DFT-HSE06 predicts that SrAg3O4 (Pm-3n) has a calculated band gap of 0.00 eV. r²SCAN+rVV10 predicts that C3 O3 Rb1 (C2/m) has a calculated band gap of 1.04 eV. DFT-r2SCAN gives Cu3ScSe3 (R-3) a calculated band gap of 1.02 eV. DFT-HSE06 gives Bi1 In3 Te2 (P-3m1) a calculated band gap of 0.00 eV. r²SCANh predicts that Ga1 Ho3 O6 (Cmc21) (remark: 4f levels left out) has a calculated band gap of 5.19 eV. DFT-r2SCAN predicts that Ni5 O6 (C2/m) has a calculated band gap of 0.13 eV. DFT-HSE06 gives Tl4MgI6 (Im-3m) a calculated band gap of 3.00 eV. DFT-HSE06 predicts that calcite LuBO3 has a calculated band gap of 6.91 eV.